First-principles data

Calculations on trigonal ordered CdS₀.₂₅Se₀.₂₅Te₀.₅ (P3m1, #156) with mBJ yield a mean electron effective mass of 0.18 electron masses.

With PBE, we obtain for rhombohedral AuAlAsI (R3m, #160) a mean electron effective mass of 0.11 electron masses.

Calculations on Hg3AsSe4I (P63mc) (at 4.5 GPa) with GLLB-SC (remark: doubtful: the k-points may have missed a band edge, or a crossing of bands) yield a mean electron effective mass of 0.17 electron masses.

Calculations on orthorhombic CaZn₃O₄ (Pmm2, #25) with mBJ yield a mean electron effective mass of 0.41 electron masses.

Calculations on moschelite (HgI) ([100] axis strained by +1.5%, remaining dimensions unchanged) with rev-vdW-DF2 yield a mean electron effective mass of 0.18 electron masses.

Calculations on trigonal ordered In₀.₇₅Ga₀.₁₂₅Al₀.₁₂₅N (P3m1, #156) ((0001) in-plane biaxial strain of -1.5%) with LDA yield a mean electron effective mass of 0.07 electron masses.

Calculations on orthorhombic GeSi₂O₆ (C222, #21) (biaxially strained by +2% in the (100) plane, cell otherwise fixed) with optB88-vdW yield a mean electron effective mass of 0.53 electron masses.

With PBEsol, we obtain for monoclinic ordered PbSe₀.₄Te₀.₆ (C2/m, #12) ((001) in-plane biaxial strain of -1%) a mean electron effective mass of 0.13 electron masses.

Calculations on monoclinic ZrO2 (P21/c) (-0.75% uniaxial strain along [010]) with r2SCAN yield a mean electron effective mass of 1.65 electron masses.

Calculations on monoclinic ordered Si₀.₅Ge₂.₅N₄ (Pm, #6) ((010) in-plane biaxial strain of -3%) with PBE+D3(BJ) yield a mean electron effective mass of 0.33 electron masses.

With r2SCAN, we obtain for tetragonal ScNbO₄ (P4̄m2, #115) (in the AlNbO₄ lattice) (remark: doubtful) a mean electron effective mass of 0.69 electron masses.

With r²SCAN+rVV10, we obtain for rhombohedral ordered CdSe₀.₂Te₀.₈ (R3m, #160) a mean electron effective mass of 0.10 electron masses.

With PBE, we obtain for PtBrCl (Cc) a mean electron effective mass of 0.61 electron masses.

With vdW-DF, we obtain for rhombohedral ScInAlGaO₆ (R3, #146) ((0001) in-plane biaxial strain of -0.75%) a mean electron effective mass of 0.36 electron masses.

With r2SCAN, we obtain for InGaAlP3 (Cm) (+1.5% biaxial strain in the (100) plane, other dimensions held) a mean electron effective mass of 0.13 electron masses.

Calculations on As2Te2ClI (P3m1) with optB88-vdW yield a mean electron effective mass of 0.25 electron masses.

With PBE, we obtain for GeZr2O6 (C222) a mean electron effective mass of 0.72 electron masses.

Calculations on tetragonal YGaAl₂N₄ (P4̄2m, #111) with PBEsol yield a mean electron effective mass of 0.23 electron masses.

Calculations on tetragonal Pb₂ZrSnO₆ (P4mm, #99) (biaxially strained by -2.25% in the (100) plane, cell otherwise fixed) with PBEsol yield a mean electron effective mass of 0.31 electron masses.

Calculations on trigonal ZnAl₂SiO₆ (P3̄m1, #164) (P = 3 GPa) with LDA yield a mean electron effective mass of 0.44 electron masses.

Calculations on tetragonal ordered Ba₀.₅Sr₀.₅TiO₃ (P4mm, #99) ((001) in-plane biaxial strain of -1.5%) with optB88-vdW yield a mean electron effective mass of 0.61 electron masses.

With RPBE+D3, we obtain for monoclinic ordered Ge₀.₅Si₀.₅O₂ (P2₁, #4) (+1.6% strain applied along the [001] axis) a mean electron effective mass of 0.64 electron masses.

With PBE, we obtain for monoclinic Ge₂InSbTe₅ (Cm, #8) ((100) in-plane biaxial strain of +1.5%) (remark: doubtful: the gap is so narrow that the bands may be inverted) a mean electron effective mass of 0.35 electron masses.

Experimentally, SiO2 (amorphous) has an electron mass of 0.5 m_e (film, tunnelling effective mass, thermally grown thin oxide, Fowler-Nordheim tunnelling). With PBEsol, we obtain for hexagonal SiO₂ (P6₂22, #180) (-1% strain applied along the [0001] axis) a mean electron effective mass of 0.52 electron masses.

Calculations on cubic ordered CdTe₀.₂₅S₀.₇₅ (P4̄3m, #215) (+1.6% strain applied along the [111] axis) with PBE yield a mean electron effective mass of 0.10 electron masses.

Calculations on tetragonal MgLa₂O₄ (I4/mmm, #139) with r²SCAN+rVV10 yield a mean electron effective mass of 0.55 electron masses.

With PBE, we obtain for Hf2Zr3O10 (I4/mmm) (+2% biaxial strain in the (001) plane) a mean electron effective mass of 0.88 electron masses.

With PBE, we obtain for Ga4Se3S (P3m1) a mean electron effective mass of 0.14 electron masses.

With GLLB-SC, we obtain for trigonal ordered PbZnSe₀.₅S₀.₅Te (P3m1, #156) a mean electron effective mass of 0.36 electron masses.

With PBEsol, we obtain for triclinic ordered Mg₀.₇₅Zn₀.₂₅SiP₂ (P1, #1) a mean electron effective mass of 0.32 electron masses.

Calculations on orthorhombic ordered Sn₀.₅Ge₀.₂₅Si₀.₂₅O₂ (Cmmm, #65) with PBE yield a mean electron effective mass of 0.21 electron masses.

Calculations on trigonal Ga₃P₂As (P3m1, #156) with PBE yield a mean electron effective mass of 0.07 electron masses.